DFT results

TaVS4 (P-6m2, no. 187), Sb substituting for Ta (Sb_Ta), 1 out of 4 by rev-vdW-DF2 -> electronic density of states near the Fermi level (within about 0.4 eV) 0.502 states/eV per atom, electron spin polarization in an energy window around EF -17.74 %, net spin magnetisation per cell 3.243 μB, maximum spin magnetic moment on a single atom 0.774 μB
orthorhombic PdSe2 (Pbca), neutral Se-on-Pd antisite, 24-atom cell by rVV10 (remark: doubtful: the average over energy may be far from the value at the Fermi level itself, and can even change the other way) -> electronic density of states near the Fermi level (within about 0.4 eV) 0.563 states/eV per atom
ZrWS4 (Pc), Sb substituting for S (next to 5 S, 2 W and 2 Zr), 12.5% Sb by PBE -> electronic density of states near the Fermi level (within about 0.4 eV) 0.515 states/eV per atom
YNi2B2C (I4/mmm, no. 139), Mn substituting for Ni (Mn_Ni), Mn doping level: 25% by PBE -> electronic density of states near the Fermi level (within about 0.4 eV) 0.435 states/eV per atom, electron spin polarization in an energy window around EF -36.66 %, net spin magnetisation per cell 1.411 μB, maximum spin magnetic moment on a single atom 1.612 μB
dyscrasite (Ag3Sb) (Pmm2, no. 25), Cd substituting for Ag (Cd_Ag) (site 3 of 3), Cd doping level: 8.33% by PBE -> electronic density of states near the Fermi level (within about 0.4 eV) 0.321 states/eV per atom
TiCoNiSi6 (Cm, no. 8), Cu substituting for Ni (Cu_Ni), 1 out of 4 by r2SCAN -> electronic density of states near the Fermi level (within about 0.4 eV) 0.268 states/eV per atom
Hf2ZrCN2 (P3m1), neutral N interstitial, 24-atom cell by r2SCAN -> electronic density of states near the Fermi level (within about 0.4 eV) 0.217 states/eV per atom
GeSi2C3 (Cm), neutral Si vacancy (site 3 of 4), 36-atom cell by rSCAN -> electronic density of states near the Fermi level (within about 0.4 eV) 0.222 states/eV per atom
B1 HfC, neutral missing C atom (v_C), 32-atom host supercell by PBE -> electronic density of states near the Fermi level (within about 0.4 eV) 0.183 states/eV per atom
ZrTa2Si6 (C222, no. 21), neutral missing Ta atom (v_Ta), 36-atom host supercell by SCAN -> electronic density of states near the Fermi level (within about 0.4 eV) 0.280 states/eV per atom
Hf2GaSb3 (P-4m2, no. 115), W substituting for Hf (W_Hf), W doping level: 25% by PBE -> electronic density of states near the Fermi level (within about 0.4 eV) 0.394 states/eV per atom
Ga2PSb (P3m1) by PBEsol+D3(BJ) -> electronic density of states near the Fermi level (within about 0.4 eV) 0.085 states/eV per atom
HfSn3Te2S6, 2D slab by LDA -> electronic density of states near the Fermi level (within about 0.4 eV) 0.175 states/eV per atom
MoVS4 (P-3m1), neutral S vacancy (site 4 of 4), 48-atom cell by PBE+D3(BJ) -> electronic density of states near the Fermi level (within about 0.4 eV) 0.313 states/eV per atom, electron spin polarization in an energy window around EF -16.88 %, net spin magnetisation per cell 6.165 μB, maximum spin magnetic moment on a single atom 0.640 μB
NbWS4, vanadium substituting for Nb in a sheet, 1 out of 6 by GFN1-xTB (tight binding) -> electronic density of states near the Fermi level (within about 0.4 eV) 0.574 states/eV per atom
Si3C (P-4m2, no. 115) by WC -> electronic density of states near the Fermi level (within about 0.4 eV) 0.129 states/eV per atom
CrB (Cmcm), Cu substituting for Cr, 1 in 12 by r2SCAN -> electronic density of states near the Fermi level (within about 0.4 eV) 0.598 states/eV per atom
Hf5NbC2N4 (P-3m1), Zr substituting for Hf (site 1 of 3), 20% Zr by revPBE -> electronic density of states near the Fermi level (within about 0.4 eV) 0.296 states/eV per atom
TiNbN2 (P-6m2, no. 187) by PBE -> electronic density of states near the Fermi level (within about 0.4 eV) 0.452 states/eV per atom
V2AlC MAX phase (P63/mmc, no. 194), Mo substituting for vanadium (Mo_V), 1 out of 16 by LDA -> electronic density of states near the Fermi level (within about 0.4 eV) 0.550 states/eV per atom
NbMoSSe3 (P3m1, no. 156), As substituting for S (As_S) (next to 3 Nb), 1 out of 6 by PBE+D3(BJ) -> electronic density of states near the Fermi level (within about 0.4 eV) 0.396 states/eV per atom
SrAuSi3 (I4mm, no. 107), neutral antisite Si on the Au sublattice (Si_Au), 25-atom host supercell by PBEsol -> electronic density of states near the Fermi level (within about 0.4 eV) 0.259 states/eV per atom
Zr2VN3 (P-3m1, no. 164) by PBEsol (remark: doubtful) -> electronic density of states near the Fermi level (within about 0.4 eV) 0.535 states/eV per atom
C14 Laves phase NbFe2, Hf substituting for Nb (Hf_Nb), Hf doping level: 25% by r2SCAN -> electronic density of states near the Fermi level (within about 0.4 eV) 0.890 states/eV per atom, electron spin polarization in an energy window around EF 10.15 %, net spin magnetisation per cell 14.81 μB, maximum spin magnetic moment on a single atom 2.325 μB
TaNbN2 (P-6m2, no. 187), neutral missing N atom (v_N), 48-atom host supercell by PBE -> electronic density of states near the Fermi level (within about 0.4 eV) 0.246 states/eV per atom
TaV2N3 (P-6m2, no. 187), O substituting for N (O_N) (next to 6 V), O doping level: 16.7% by LDA -> electronic density of states near the Fermi level (within about 0.4 eV) 0.279 states/eV per atom
WTi3Se5S3 (P3m1, no. 156) by PBE -> electronic density of states near the Fermi level (within about 0.4 eV) 0.346 states/eV per atom
TaWMo2Se8 (Pmm2, no. 25), neutral missing Mo atom (v_Mo) (site 2 of 2), 24-atom host supercell by LDA -> electronic density of states near the Fermi level (within about 0.4 eV) 0.615 states/eV per atom
Hf2SSeTe2 (P3m1, no. 156), neutral interstitial H (H_i), 24-atom host supercell by LDA -> electronic density of states near the Fermi level (within about 0.4 eV) 0.231 states/eV per atom
Au2PbP2 (Cmcm), Sn substituting for P, 1 in 12 by PBE -> electronic density of states near the Fermi level (within about 0.4 eV) 0.334 states/eV per atom
TaNbW2Se6S2 (Pm, no. 6) by r2SCAN+rVV10 -> electronic density of states near the Fermi level (within about 0.4 eV) 0.320 states/eV per atom
WMo2 (C2/m), Pb substituting for Mo (next to 4 Mo and 4 W), 25% Pb by r2SCAN -> electronic density of states near the Fermi level (within about 0.4 eV) 0.582 states/eV per atom